Computed values

r2SCAN run on NiAl (Pm-3m), B substitutional on Ni (remark: not checked against measurements) finished: formation energy relative to that of B's most stable site (extreme Ni-rich limit, where a native defect costs no energy) = 1.70 eV, formation energy relative to that of B's most stable site (extreme Al-rich limit, where a native defect costs no energy) = 0.00 eV, formation energy relative to that of B's most stable site (chemical potentials midway between their two extremes) = 0.67 eV
r²SCAN+rVV10 run on a free-standing (111) film of 5 cation layers cut from polar orthorhombic (Pca21) Hf0.5Zr0.5O2, polar axis c, Hf and Zr in alternate planes, with 4 HF taken up on each face per 45 Å² cell (remark: not checked against measurements) finished: change from the bulk in the spacing between cation layers 1 and 2 (counted from the polarization's positive face) = 0.5 %, change from the bulk in the spacing between cation layers 2 and 3 (counted from the polarization's positive face) = 0.7 %, change from the bulk in the spacing between cation layers 3 and 4 (counted from the polarization's positive face) = 0.6 %, change from the bulk in the spacing between cation layers 4 and 5 (counted from the polarization's positive face) = 0.2 %
harmonic transition-state theory on r²SCAN+rVV10//rev-vdW-DF2 run on the reaction WOCl3* → WOCl2* + Cl* on Si-terminated tetragonal WSi2(112) (remark: the same calculation in rev-vdW-DF2 missed its lab check on barriers; the surface itself rearranges) finished: log10 of the forward rate constant in s⁻¹ (200 °C) = 13.0, log10 of the forward rate constant in s⁻¹ (300 °C) = 13.1, log10 of the forward rate constant in s⁻¹ (400 °C) = 13.1
transition-state theory on r²SCAN+rVV10 run on amorphous silicon oxycarbide with 9% C and no H (modelled as Si42C10O64), one Ar atom, at one cell's bottleneck, in a ring of 12 Si, 1 C and 11 O atoms, centred 2.79 Å from the nearest atom of the undisturbed glass, closest contact Ar to O 2.88 Å (remark: not checked against measurements; the glass is a bond-switching model; the top is approximate, as no saddle converged; uncertain by an order of magnitude or more; a real film may be far more permeable) finished: log10 of the permeability in mol/(m s Pa) (that cell's, dilute gas, 200 °C) = -13.5, log10 of the permeability in mol/(m s Pa) (that cell's, dilute gas, 400 °C) = -13.5, log10 of the permeability in mol/(m s Pa) (that cell's, dilute gas, 900 °C) = -13.5
r²SCAN-D4//ωB97X-D3(BJ) run on fragmentation of gaseous VCl3(SH) into VCl3 and SH⁻ upon electron capture (remark: not checked against measurements) finished: thermochemical threshold energy at 0 K = 0.42 eV
r²SCAN ΔSCF on r²SCAN+rVV10 geometries run on clean RuAl(110) slab, O atom (bonded to C; one of 3 alike) of intact adsorbed Mo(CO)6, surface coverage 1.00 nm⁻² (remark: not checked against measurements; at best metastable, as a reacted form is lower) finished: initial-state part of the O 1s shift (relative to O bonded to C in gaseous hexacarbonylmolybdenum, after adding the adsorbate-free surface's work function) = -0.39 eV
r²SCAN with HSE06 band edges run on tetragonal MgF2, Mo substitutional on Mg (remark: less sure for a partly filled d or f shell; an unsure finite-size correction; the carriers may be the host's own; a charge may not be stable; the host's gap may be too narrow) finished: transition level above valence band (+3/+2) = 0.69 eV, transition level below conduction band (+3/+2) = 8.78 eV
RPBE//r²SCAN+rVV10 run on partially Cl-substituted Si(111):H (one H per top Si atom, 0.9 H nm⁻² exchanged for Cl), reaction H(surface) + HCl(g) → Cl(surface) + H2(g), 1.15 nm² surface cell (remark: r2SCAN+rVV10 missed its lab check on metals) finished: mean reaction energy (from zero up to this coverage) = -0.65 eV
r²SCAN+rVV10 with HSE06 band edges run on GeAsSe (Pnna), B on Se's site finished: zero phonon line (hole capture at charge -1) = 1.23 eV, relaxation energy (hole capture at charge -1) = 0.19 eV, mean phonon energy (hole capture at charge -1) = 23 meV, lower bound on the Huang Rhys factor (hole capture at charge -1) = 8.3, classical barrier to nonradiative capture (hole capture at charge -1) = 1.39 eV, emission width at 300 K (hole capture at charge -1) = 0.24 eV
r2SCAN run on amorphous Ga-Zn oxide (Ga:Zn = 1:2), Ga atom (bonded to 4 O; 3.17 Å from the defect) at interstitial H (charge +1; as a hydroxyl; nearest metals Ga at 2.4 Å, Zn at 2.4 Å, Zn at 2.4 Å, Zn at 2.7 Å and Zn at 2.9 Å) (remark: such values missed their lab check; a learned potential made the glass; includes a lasting rearrangement of the glass) finished: quadrupole coupling C_Q of ⁷¹Ga = 25.6 MHz, field-gradient asymmetry η = 0.74
r2SCAN run on O-site N dopant in amorphous InGaZnO (In/Ga/Zn = 2/1/1), EF at the CBM, chemical potentials referenced to ½N2 and ½O2 (remark: a learned potential made the glass; not checked against measurements, and a related check on crystals missed) finished: standard deviation over sites of the formation energy (charge +1) = 0.38 eV, standard deviation over sites of the formation energy (charge -1) = 0.25 eV
LAK on r²SCAN geometries run on amorphous In-Ga-Zn oxide (In:Ga:Zn = 2:3:1), Ga atom (bonded to 5 O; 2.43 Å from the defect) at an O vacancy holding two H (charge +2; as one H on metal and a hydroxyl; the missing O was bonded to 1 In and 2 Ga; nearest metals Ga at 2.0 Å, In at 2.0 Å, Ga at 2.5 Å, Zn at 3.5 Å and Ga at 3.5 Å) (remark: such values missed their lab check; a learned potential made the glass) finished: quadrupole coupling C_Q of ⁷¹Ga = 17.4 MHz
TASK on r²SCAN geometries run on C-doped GaAs (F-43m, 6.25% of As sites substituted, 1.4×10²¹ cm⁻³), without spin-orbit coupling, periodic arrangement of neutral dopant atoms, undoped bulk r2SCAN cell dimensions (remark: not checked against measurements) finished: Fermi level below the valence band edge = 0.333 eV, Fermi level below the conduction band edge = 1.601 eV
TASK on r²SCAN geometries run on ZnO (space group P63mc) with 2.08% Mo occupancy of the Zn sites (8.8×10²⁰ Mo atoms per cm³), without spin-orbit coupling, periodic arrangement of neutral dopant atoms, undoped bulk r2SCAN cell dimensions (remark: not checked against measurements; one dopant per cell can't show mixed charge states) finished: number of free electrons per dopant = 2
ωB97X-D3(BJ) run on reactant complex of the gas-phase reaction Si(CH3)3(NHSi(CH3)3) + Si(OH)(CH3)(OSiH3)2 → Si(CH3)(OSiH3)2(OSi(CH3)3) + Si(CH3)3(NH2), singlet; second reactant: a molecular model of a silanol beside a methyl; surface modeled: a low-k organosilicate finished: H-N distance (bond that the reaction forms) = 1.87 Å, H-N Mayer bond order (bond that the reaction forms) = 0.09
ωB97X-D3(BJ) run on reactant complex of the gas-phase ligand exchange MoOCl3 + SiH3N(CH3)2 → MoO(N(CH3)2)Cl2 + SiH3Cl, calculated as a doublet finished: Mo-Cl distance (bond that the reaction breaks) = 2.31 Å, Mo-Cl Mayer bond order (bond that the reaction breaks) = 0.93, Si-N distance (bond that the reaction breaks) = 1.81 Å, Si-N Mayer bond order (bond that the reaction breaks) = 0.80, Mo-N distance (bond that the reaction forms) = 2.26 Å, Mo-N Mayer bond order (bond that the reaction forms) = 0.42
transition-state theory on CCSD(T)//PBE0-D3(BJ) run on the gas-phase reaction SiMe3(NHiPr) → SiMe3(NH2) + propene (remark: not checked against measurements) finished: log10 of the high-pressure rate constant in s⁻¹ (200 °C) = -19.2, log10 of the high-pressure rate constant in s⁻¹ (300 °C) = -13.6, log10 of the high-pressure rate constant in s⁻¹ (400 °C) = -9.6
HISS run on N2 as a molecular interstitial in a low-density model of amorphous InGaZnO4 at 5.24 g/cm³, site next to a void, relaxing at q = 0 to an N2 molecule with one N–Zn bond of 2.26 Å and no metal bond on the other N, Fermi level at the CBM, referenced to gas-phase N2 (remark: a learned potential made the glass; not checked against measurements; without dispersion; one site in one model) finished: formation energy (charge 0) = 0.13 eV
a mean-field microkinetic model on rev-vdW-DF2 (worse than guessing on published processes) run on thermal ALD of Ru on Ru(0001) from Ru(Me-amd)2(CO)2, then O3, then H2, doses: 10 Pa for 2 s then 100 Pa for 10 s then 100 Pa for 10 s, with 5 s purges, Me-amd: N,N'-dimethylacetamidinate (remark: this model missed its lab check; the model has no sink for the precursor's carbon, so any that stays limits growth; self-limited growth) finished: net Ru growth per cycle (200 °C) = 0.74 atoms/nm², net Ru growth per cycle (300 °C) = 3.1 atoms/nm², net Ru growth per cycle (400 °C) = 3.2 atoms/nm²
r2SCAN run on Zn_Si substitutional defect at the (110) twin boundary in MnP-type NiSi, solute swapped for a Si atom 1.9 Å from the plane of the boundary, one per 0.68 nm² of boundary area (remark: not checked against measurements) finished: segregation energy from a substitutional site in bulk NiSi (negative if bound) = -0.06 eV
r²SCAN + a Boltzmann size-effect model run on LiC6 (P6/mmm), (11-20) top surface, current in that plane and perpendicular to [0001], single crystal with fully diffuse surfaces (remark: not checked against measurements; its bulk resistivity comes from a calculation that missed its lab check) finished: square-wire resistivity at 295 K (5 nm wide) = 15.6 μΩ cm, square-wire resistivity at 295 K (10 nm wide) = 9.09 μΩ cm, square-wire resistivity at 295 K (20 nm wide) = 5.74 μΩ cm
RPBE ΔSCF on r²SCAN+rVV10 geometries run on Mo(110), with half a layer of O in threefold hollows (2×1), surface O atom (bonded to 3 Mo, and to Si of the adsorbate; 0.3 Å above the adsorbate-free surface's top heavy atom; one of 2 alike) beside reacted SiH2I2 (split into SiH2 (on O) and 2 × I (on Mo)), coverage 0.89 per nm² (remark: its lab check passed, but had no case like this; other products may be lower) finished: core-level O 1s binding energy (from the Fermi level, calibrated to one measured line) = 531.50 eV
r2SCAN run on α-quartz SiO2 (P3_221), Zn substitutional on Si, N↑ − N↓ equivalent to 0 μB at q = 0 and 1 μB at q = -1 (remark: the spin is unsure) finished: mass-weighted displacement ΔQ between the charge states (0/-1) = 11.78 amu^½ Å, largest displacement of an atom between the charge states (0/-1) = 1.17 Å
scalar-relativistic PBE0 run on free pair of neutral iron and nickel atoms, most stable electronic state found, E = 0 for the dissociated atoms (remark: not checked against measurements) finished: interaction energy (0.25 Å apart) = 7811.7 eV, interaction energy (0.3 Å apart) = 5044.0 eV, interaction energy (0.35 Å apart) = 3437.0 eV, interaction energy (0.4 Å apart) = 2421.7 eV, interaction energy (0.45 Å apart) = 1659.7 eV, interaction energy (0.5 Å apart) = 1155.0 eV
rev-vdW-DF2 run on Co(CO)4 adsorbed on the Si-terminated CoSi2(111) surface precovered with 16.1 Si atoms/nm², surface cell area 1.12 nm² (remark: this method missed its lab check on clean surfaces) finished: adsorption energy (negative if bound) = -1.64 eV, change in adsorption energy from the clean surface (positive if weaker) = 0.25 eV
DD-PBE0 on HSE06 geometries run on monoclinic HfO2 (P21/c), C on O's site next to C on O's site, charge -1, spin 1/2, on the O site with 4 Hf at a mean 2.20 Å and the O site with 3 Hf at a mean 2.08 Å, about C1 symmetry finished: net spin on all the C atoms = 0.61 electrons, net spin on all the Hf atoms = 0.23 electrons, net spin on all the O atoms = 0.16 electrons
B2GP-PLYP-D3(BJ)//ωB97X-D3(BJ) run on gas-phase dissociative ionization e⁻ + CH2=C=O → CH2C + O⁺ + 2 e⁻, parent molecule: ketene (remark: this method's mean absolute error is over its lab check's limit) finished: thermochemical threshold energy at 0 K = 20.98 eV
ωB97M-V//ωB97X-D3(BJ) run on the gas-phase dissociation SiF4(py)⁺ (in loosely held pieces) → SiF3(py)⁺ + F, py: pyridine (remark: not checked against measurements) finished: dissociation energy at 0 K = 2.07 eV
HSE06 run on polar orthorhombic (Pca21) Hf0.5Zr0.5O2 with Gd on 6.25% of the cation sites and F on 3.12% of the anion sites, stress-free, one quasi-random Hf15Zr15Gd2O62F2 cell (remark: not checked against measurements; 4f levels left out) finished: calculated band gap (counting any defect levels) = 5.73 eV
ωB97M-V/C-PCM//B3LYP-D4 run on HF2⁻-induced rupture of the Si–C bond of Si(OH)3-CH(SiH3)2 (a molecular model of SiC or SiCO) in aqueous media, microsolvated by 3 extra waters, 1 mol/L etchant, associative route (remark: this method missed its lab check) finished: Gibbs energy of the reactant complex relative to the separated reactants (25 °C) = 6.6 kJ/mol, Gibbs energy of the first transition state relative to the separated reactants (Si-F forms, 25 °C) = 58.3 kJ/mol, Gibbs energy of the intermediate relative to the separated reactants (adduct, 25 °C) = 38.1 kJ/mol, Gibbs energy of the second transition state relative to the separated reactants (Si-C breaks and H transfer, 25 °C) = 116.2 kJ/mol, Gibbs energy of the product complex relative to the separated reactants (25 °C) = -75.1 kJ/mol
r²SCAN with spin–orbit coupling run on ThCr2Si2-type SrRh2As2, at the r2SCAN equilibrium geometry finished: ballistic conductance per area (across the (001) plane) = 0.445 ×10¹⁵ S/m², ballistic conductance per area (across the (100) plane) = 0.494 ×10¹⁵ S/m², ballistic conductance per area (across the (110) plane) = 0.523 ×10¹⁵ S/m², ballistic conductance per area (across the (101) plane) = 0.498 ×10¹⁵ S/m², ballistic conductance per area (across the (111) plane) = 0.523 ×10¹⁵ S/m²
ωB97M-V//ωB97X-D3(BJ) run on gas-phase dissociation MoO2Cl2(py)⁻ → MoO2Cl(py)⁻ + Cl, py: pyridine (remark: not checked against measurements; spin-contaminated) finished: dissociation energy at 0 K = 3.90 eV